{"formula": "Zr2AlSi2", "sg": "Immm, No. 71", "case": "(100) facet, 3.9 Å thick film", "xc": "PBEsol", "work function [eV]": 4.4}
{"formula": "MoCoGa", "sg": "I4mm, No. 107", "case": "(100) facet, 11.0 Å thick film", "xc": "PBEsol", "work function [eV]": 4.1}
{"formula": "NpSe (neptunium monoselenide)", "sg": "Fm-3m, No. 225", "case": "(110) facet, 10.1 Å thick film", "xc": "r2SCAN", "work function [eV]": 2.7}
{"formula": "PtAu3", "sg": "R-3m, No. 166", "case": "(11-20) facet, 8.5 Å thick film", "xc": "LDA", "work function [eV]": 5.3}
{"formula": "MgZn6Ga2", "sg": "Immm", "case": "(010) surface, 14.9 Å film", "xc": "PBEsol", "work function [eV]": 4.3}
{"formula": "VPt3", "sg": "P21/m, No. 11", "case": "(100) facet, 9.4 Å thick film", "xc": "r²SCAN+rVV10", "work function [eV]": 5.4}
{"formula": "Ni5AsTe2", "sg": "I4/mmm, No. 139", "case": "two-dimensional (2D) nanosheet, 2L", "xc": "HSE06+D3(BJ)", "remark": "doubtful", "work function [eV]": 4.5}
{"formula": "Pd3Bi", "sg": "Pmma, No. 51", "case": "(100) facet, 21.1 Å thick film", "xc": "HSE12", "work function [eV]": 4.5}